Computed values

compound	symmetry	observed	functional	remark	formation energy [eV/atom]
Zn7Sb	P-6m2	-	OFR2	-	0.16
HfO₂	C2/m	HfO2 (phase not stated): formation enthalpy = -1094 kJ/mol, or -3.78 eV/atom	HSE06	doubtful: it includes the strain energy of another functional's geometry	-3.58
TaSi	I4₁/amd	-	RPA@r2SCAN	-	-0.14
In₃AlMn₂	Fmmm	-	r2SCAN	-	-0.02
CuAg₂AsO₄	I-4	-	PBEsol	-	-0.60
AgZr₂Lu₂	I4/mmm	-	PBEsol	-	-0.09
SnSiGe₂	C2/m	-	PBEsol	-	0.06
Cs₄SiCN₄	C2/m	-	PBEsol	-	-0.29
Ta₂LiNaS₄	P-3m1	-	HSE06	-	-1.39
Ir₂Si	Fm-3m	-	AM05	-	-0.48
MgCdVO4	Cm	-	OFR2	-	-2.08
LaPd5Sn2	I4/mmm	-	LAK	doubtful: it includes the strain energy of another functional's geometry	-0.43
TaNbAgCl12	P1	-	rVV10	-	-1.31
Cu₂MgSiS₂Se₂	Fmm2	-	PET-OMAD-S (machine-learned potential)	-	-0.63
Al₂GaP₂As	Imm2	-	LAK	-	-0.65
ScZr2N2	Immm	-	PBEsol	-	-1.60